DFT results

1. tetragonal V₂MoAu in P4/nmm, #129: LDA electronic DOS in a window of about ±0.2 eV centered on the Fermi energy 0.813 states/eV per atom
2. tetragonal ZrNb₂Al₂ in P4/mbm, #127: HSE electronic DOS in a window of about ±0.2 eV centered on the Fermi energy 0.483 states/eV per atom
3. Sc3Ga in Pm-3m: GGA-PBEsol electronic DOS in a window of about ±0.2 eV centered on the Fermi energy 1.554 states/eV per atom, average Fermi velocity 1.969 10⁵ m/s, shear modulus (VRH average) 40.82 GPa, VRH-averaged elastic modulus E 102.2 GPa, stiffness matrix element C11 111.5 GPa, stiffness matrix element C12 47.17 GPa
4. MoCu2Au2 in P-3m1, on the lattice of MoPd2Au2: LAK electronic DOS in a window of about ±0.2 eV centered on the Fermi energy 0.501 states/eV per atom
5. orthorhombic TaRhAl in Imma, #74: GAM electronic DOS in a window of about ±0.2 eV centered on the Fermi energy 1.004 states/eV per atom
6. rhombohedral CrMo₃Ru₂ in R3̄m, #166, +2.4% biaxial strain in the (11-20) plane, other dimensions held: GGA-PBEsol (remark: doubtful) electronic DOS in a window of about ±0.2 eV centered on the Fermi energy 0.742 states/eV per atom
7. tetragonal Hf₂RuNi in P4/mmm, #123: HSE electronic DOS in a window of about ±0.2 eV centered on the Fermi energy 0.530 states/eV per atom, average Fermi velocity 5.114 10⁵ m/s
8. tetragonal Hf₄CO₃ in P4/mmm, #123, on the lattice of Hf4CN3: HSE electronic DOS in a window of about ±0.2 eV centered on the Fermi energy 0.346 states/eV per atom
9. monoclinic Sn₂GePb₅ in Pm, #6, +4.5% biaxial strain in the (001) plane: HSE electronic DOS in a window of about ±0.2 eV centered on the Fermi energy 0.174 states/eV per atom, energy difference ΔE with respect to the unstrained lattice 31.49 meV atom⁻¹, ⟨σ∥⟩ (tension positive) 2.756 GPa
10. rhombohedral Zr₂CO in R3̄m, #166, +1% uniaxial strain along [0001]: r2SCAN+SOC electronic DOS in a window of about ±0.2 eV centered on the Fermi energy 0.285 states/eV per atom, average Fermi velocity 6.603 10⁵ m/s, unscreened plasma energy averaged over polarisation directions 5.770 eV, ωp (basal plane) 6.643 eV, ħω_p,c 3.409 eV, orientationally averaged ρλ figure of merit 12.51 10⁻¹⁶ Ω m²
11. monoclinic PtPdIn in C2/m, #12, +5.4% shear strain between [010] and [001]: v2-sregTM electronic DOS in a window of about ±0.2 eV centered on the Fermi energy 0.331 states/eV per atom
12. trigonal AgCu₂Al₃ in P3̄m1, #164: r2SCAN+SOC electronic DOS in a window of about ±0.2 eV centered on the Fermi energy 0.321 states/eV per atom
13. CrB-type YGe in Cmcm: r²SCAN electronic DOS in a window of about ±0.2 eV centered on the Fermi energy 0.456 states/eV per atom, average Fermi velocity 4.974 10⁵ m/s
14. orthorhombic Au₃Si in Pmm2, #25: HISS electronic DOS in a window of about ±0.2 eV centered on the Fermi energy 0.238 states/eV per atom, average Fermi velocity 11.89 10⁵ m/s
15. Heusler MnRh₂Al: vdW-DF2 electronic DOS in a window of about ±0.2 eV centered on the Fermi energy 0.663 states/eV per atom, average Fermi velocity 2.133 10⁵ m/s, degree of spin polarisation around EF 76.41 %, largest single-site spin moment (m_max) 3.415 μB
16. La2Ir2Ni in Immm, +4.5% biaxial strain in the (001) plane, other dimensions held: r²SCAN electronic DOS in a window of about ±0.2 eV centered on the Fermi energy 0.521 states/eV per atom, energy difference ΔE with respect to the unstrained lattice 66.54 meV atom⁻¹, ⟨σ∥⟩ (tension positive) 9.880 GPa